First-principles data

Q: What does r2SCAN-D4//ωB97X-D3(BJ) give for gaseous InMe2(OSiMe3) (name: dimethyl(trimethylsiloxo)indium) (remark: not checked against measurements)?
A: The ionization energy without geometry relaxation is 8.52 eV, the adiabatic IE is 8.20 eV, the EA_adiab is 0.81 eV and the VDE (anion) is 1.66 eV.

Task: estimate the CCSD(T)//ωB97X-D3(BJ) result for gaseous MoO2Et (name: ethyldioxomolybdenum) (remark: not checked against measurements).
Answer: ionization energy without geometry relaxation 8.24 eV, adiabatic IE 8.15 eV, vertical electron affinity (VEA) 1.28 eV, adiabatic EA with rearrangement of the anion 2.76 eV and VDE of the rearranged anion 3.44 eV

Task: estimate the PBE0-D3(BJ)//ωB97X-D3(BJ) result for gaseous MoCl2(NCMe) (name: (acetonitrile)dichloromolybdenum) (remark: not checked against measurements).
Answer: ionization energy without geometry relaxation 8.46 eV, adiabatic IP (cation undergoes rearrangement) 7.49 eV and vertical electron affinity (VEA) 1.25 eV

Q: What does r2SCAN-D4//ωB97X-D3(BJ) give for gaseous CF3OCF3 (name: bis(trifluoromethyl) ether) (remark: this method's mean absolute error is over its lab check's limit)?
A: The ionization energy without geometry relaxation is 13.40 eV.

Q: What does r2SCAN-D4//ωB97X-D3(BJ) give for gaseous MoCl2Br2 (name: dibromodichloromolybdenum) (remark: not checked against measurements)?
A: The ionization energy without geometry relaxation is 8.44 eV, the adiabatic IE is 8.40 eV, the vertical electron affinity (VEA) is 1.83 eV, the EA_adiab is 2.59 eV and the VDE (anion) is 3.18 eV.

Q: What does PBE0-D3(BJ)//ωB97X-D3(BJ) give for gaseous Pt(O2CH) (name: (formato)platinum) (remark: not checked against measurements; lacks the spin-orbit correction)?
A: The ionization energy without geometry relaxation is 9.19 eV.

Q: What does B2GP-PLYP-D3(BJ)//ωB97X-D3(BJ) give for gaseous Fe(dmbd) (name: (2,3-dimethylbutadiene)iron) (remark: not checked against measurements)?
A: The ionization energy without geometry relaxation is 6.56 eV and the vertical electron affinity (VEA) is 0.32 eV.

Task: estimate the r2SCAN-D4//ωB97X-D3(BJ) result for gaseous GeH(OH)3 (name: trihydroxygermane) (remark: not checked against measurements).
Answer: ionization energy without geometry relaxation 10.81 eV and adiabatic IE 10.32 eV

Task: estimate the r2SCAN-D4//ωB97X-D3(BJ) result for gaseous MoCp(CO)(NO) (name: carbonyl(cyclopentadienyl)(nitrosyl)molybdenum) (remark: not checked against measurements; the double hybrid and the other functionals disagree).
Answer: ionization energy without geometry relaxation 7.18 eV and adiabatic IE 7.03 eV

Task: estimate the CCSD(T)//ωB97X-D3(BJ) result for gaseous Fe(allyl) (name: (allyl)iron) (remark: not checked against measurements; a ground state's spin is unsure).
Answer: ionization energy without geometry relaxation 6.86 eV, adiabatic IE 6.62 eV, vertical electron affinity (VEA) 0.82 eV and EA_adiab 0.89 eV

Task: estimate the PBE0-D3(BJ)//ωB97X-D3(BJ) result for gaseous SnMe3(SiCl3) (name: trimethyl(trichlorosilyl)tin) (remark: not checked against measurements).
Answer: ionization energy without geometry relaxation 9.19 eV, adiabatic IE 8.42 eV, EA_adiab 0.59 eV and VDE (anion) 1.96 eV

Q: What does B2GP-PLYP-D3(BJ)//ωB97X-D3(BJ) give for gaseous AlCl2(NC4H8) (name: dichloro(pyrrolidino)aluminium)?
A: The ionization energy without geometry relaxation is 8.77 eV.